crystal, space group, system, functional, remark, result
YAl, Cmcm, "randomly placed Y vacancies, 6.2 per 100 lattice sites, or 12% of the Y sites", r²SCAN on PBEsol geometries, "even the perfect host changes shape in PBEsol, so it may not keep this structure; the lattice partly rebuilt itself on relaxing; a cell changed shape, which a film might not allow", rough proportion of the projected density of states (PDOS) at the Fermi energy due to yttrium 91 %; rough proportion of the projected density of states (PDOS) at the Fermi energy due to aluminum 9 %
reactant complex of the gas-phase ligand exchange Mo((CH3)3CN)2(N(CH3)2)2 + SiH2Cl2 → Mo((CH3)3CN)2(N(CH3)2)Cl + SiH2ClN(CH3)2, -, singlet, r²SCAN-D4//ωB97X-D3(BJ), not checked against measurements, enthalpy change from the free reactants at 298 K -26.5 kJ mol⁻¹